Compound; Space group; System; Functional; Result
Ta6Nb; C2/m, No. 12; (100) facet, slab thickness = 10.3 Å; r²SCAN; "mean distance to the nearest neighbour 2.764 Å; distance between the film's outermost nuclei 8.991 Å; shortest distance between two atoms 2.649 Å"
CsLiI2; Immm, No. 71; (100) facet, slab thickness = 11.7 Å; r²SCAN; "mean distance to the nearest neighbour 2.976 Å; distance between the film's outermost nuclei 9.504 Å; shortest distance between two atoms 2.639 Å"
hR24-WB3; -; (10-10) facet, slab thickness = 4.5 Å; r²SCAN; "mean distance to the nearest neighbour 1.794 Å; distance between the film's outermost nuclei 3.075 Å; shortest distance between two atoms 1.596 Å"
scheelite HoVO4; -; (001) facet, slab thickness = 11.1 Å; GGA-PBEsol; "mean distance to the nearest neighbour 1.810 Å; distance between the film's outermost nuclei 10.07 Å; shortest distance between two atoms 1.691 Å"
MoVTe4; Cm, No. 8; free-standing 2D crystal, 2 monolayers; r²SCAN+D3(BJ); "mean distance to the nearest neighbour 2.695 Å; height between the outermost atoms 10.66 Å; mean spacing of the layers 6.645 Å"
MgZrRhIn; F-43m, No. 216; (110) facet, slab thickness = 7.0 Å; r²SCAN; "mean distance to the nearest neighbour 2.713 Å; distance between the film's outermost nuclei 6.241 Å; shortest distance between two atoms 2.637 Å"
KHgSe; -; thin (001)-oriented layer, about 7 Å thick, orientation given in the ordered crystal's axes, with rubidium in place of the outermost potassium; GGA-PBEsol; "mean distance to the nearest neighbour 2.941 Å; height between the outermost atoms 4.657 Å; distance from a replaced site to the nearest atom of the rest of the film 3.298 Å"
Lu2Te3; R-3, No. 148; (11-20) facet, slab thickness = 11.0 Å; HSE; "mean distance to the nearest neighbour 2.939 Å; distance between the film's outermost nuclei 10.55 Å; shortest distance between two atoms 2.846 Å"
Ga5As4Sb; I-4, No. 82; (100) facet, slab thickness = 13.6 Å; r²SCAN; "mean distance to the nearest neighbour 2.485 Å; distance between the film's outermost nuclei 12.74 Å; shortest distance between two atoms 2.418 Å"
Hf5AlPb2; I4/mcm, No. 140; (101) facet, slab thickness = 9.8 Å; r²SCAN; "mean distance to the nearest neighbour 2.869 Å; distance between the film's outermost nuclei 8.591 Å; shortest distance between two atoms 2.757 Å"
Sn2Se3Te; Pm, No. 6; free-standing 2D crystal, 1L nanosheet; HSE06+D3; "mean distance to the nearest neighbour 2.733 Å; height between the outermost atoms 3.353 Å; lattice constant a 3.889 Å; lattice constant b 6.705 Å"
Hf2Ti3Ge4; P21/c, No. 14; (100) facet, slab thickness = 12.9 Å; r²SCAN; "mean distance to the nearest neighbour 2.591 Å; distance between the film's outermost nuclei 11.95 Å; shortest distance between two atoms 2.527 Å"
K6O2Se; P-31m, No. 162; (11-20) facet, slab thickness = 13.8 Å; HSE; "mean distance to the nearest neighbour 2.610 Å; distance between the film's outermost nuclei 12.59 Å; shortest distance between two atoms 2.405 Å"
V3PN; Cmcm; (110) surface, 5.9 Å film; r²SCAN; "mean distance to the nearest neighbour 1.981 Å; distance between the film's outermost nuclei 5.043 Å; shortest distance between two atoms 1.862 Å"
Co2PtNi2Al5; P4/mmm, No. 123; (110) facet, slab thickness = 6.0 Å; r²SCAN; "mean distance to the nearest neighbour 2.448 Å; distance between the film's outermost nuclei 4.405 Å; shortest distance between two atoms 2.386 Å"
Ti2VMo2; -; thin (0001)-oriented layer, about 14 Å thick, orientation given in the ordered crystal's axes, with hafnium in place of the outermost titanium; GGA-PBEsol; "mean distance to the nearest neighbour 2.609 Å; height between the outermost atoms 12.55 Å; distance from a replaced site to the nearest atom of the rest of the film 2.713 Å"